DFT results

Zr$_{2}$CuPdAl$_{2}$ (#12) | GGA-PBEsol (remark: doubtful: the cells may be in different spin or electronic states, so their differences needn't come from the stated change) | ΔE$_{mix}$ vs. Imma ZrCuAl and Imma ZrPdAl 1.846 meV/atom